Calculated properties

Pt4Si3Ge (Pm) ((001) biaxial strain, ε = -1.5%) was studied in GGA-PBE, where its density of states N(E) averaged over approximately EF ± 0.2 eV equals 0.244 states/eV per atom, its E(ε) − E(0) equals 5.616 meV per atom and its avg. in-plane stress (+ = tension) equals -3.793 GPa.

Within SCAN, MnCoAgSn (F-43m) is found to have a density of states N(E) averaged over approximately EF ± 0.2 eV of 0.362 states/eV per atom, a Fermi-surface average of vF of 6.451 10⁵ m/s, a DOS spin polarization near EF of -37.33 % and a largest local magnetic moment (spin contribution) of 4.009 μ_B.

SrPbRu2O6 (Fm-3m) (fixed SrCaRu2O6 cell) was studied in GGA-PBE, where its density of states N(E) averaged over approximately EF ± 0.2 eV equals 0.455 states/eV per atom, its DOS spin polarization near EF equals 7.10 % and its largest local magnetic moment (spin contribution) equals 0.930 μ_B.

NbWO5 (I4mm) was studied in GGA-PBEsol, where its density of states N(E) averaged over approximately EF ± 0.2 eV equals 0.269 states/eV per atom.

Within GFN1-xTB (tight binding), titanium(IV) sulfide (P-3m1) ((0001) biaxial strain, ε = -1.5%) (remark: doubtful: it relaxed to a cell whose proportions differ from the given one's by over 8%) is found to have a density of states N(E) averaged over approximately EF ± 0.2 eV of 0.310 states/eV per atom, a Fermi-surface average of vF of 1.039 10⁵ m/s, an E(ε) − E(0) of 2.848 meV per atom and an avg. in-plane stress (+ = tension) of -1.983 GPa.

Within PBE+D3(BJ), NbWS3Se (P3m1) (+2% strain along the [11-20] axis, no transverse cell relaxation) is found to have a density of states N(E) averaged over approximately EF ± 0.2 eV of 0.459 states/eV per atom, an E(ε) − E(0) of 4.434 meV per atom and a σ_uniaxial (tensile > 0) of 3.692 GPa.

CoNiAl4 (R-3m) was studied in DFT-LDA, where its density of states N(E) averaged over approximately EF ± 0.2 eV equals 0.507 states/eV per atom.

PbCdSe2 (P4/mmm) (at 1.5 GPa) was studied in BLYP, where its density of states N(E) averaged over approximately EF ± 0.2 eV equals 0.178 states/eV per atom and its Fermi-surface average of vF equals 5.488 10⁵ m/s.

Ru2RhCo (P2/m) was studied in rVV10, where its density of states N(E) averaged over approximately EF ± 0.2 eV equals 1.313 states/eV per atom and its Fermi-surface average of vF equals 4.089 10⁵ m/s.

Zr3O (P6322) was studied in GGA-PBE, where its density of states N(E) averaged over approximately EF ± 0.2 eV equals 0.713 states/eV per atom.

Within r2SCAN+D3(BJ), AgAsSe2 (R-3m) (at 1.5 GPa) is found to have a density of states N(E) averaged over approximately EF ± 0.2 eV of 0.070 states/eV per atom.

Within RPBE, a two-dimensional crystal of WVSe2Te2 is found to have a density of states N(E) averaged over approximately EF ± 0.2 eV of 0.479 states/eV per atom.

Within GGA-PBE, PdPtTe2 (Pmmm) (+3% uniaxial strain along [001], other dimensions held) is found to have a density of states N(E) averaged over approximately EF ± 0.2 eV of 0.245 states/eV per atom, a Fermi-surface average of vF of 4.433 10⁵ m/s, an E(ε) − E(0) of 11.27 meV per atom and a σ_uniaxial (tensile > 0) of 4.017 GPa.

Within GGA-PBEsol, TiMoN2 (P-6m2) ((0001) biaxial strain, ε = -0.8%) is found to have a density of states N(E) averaged over approximately EF ± 0.2 eV of 0.330 states/eV per atom, a Fermi-surface average of vF of 2.107 10⁵ m/s, an E(ε) − E(0) of 3.003 meV per atom and an avg. in-plane stress (+ = tension) of -6.177 GPa.

Within r²SCAN, ScRuP (P-62m) is found to have a density of states N(E) averaged over approximately EF ± 0.2 eV of 0.298 states/eV per atom.

A two-dimensional crystal of In2GaSe4 (under an in-plane biaxial strain of +1.5%) was studied in PBE+D3(BJ), where its density of states N(E) averaged over approximately EF ± 0.2 eV equals 0.411 states/eV per atom.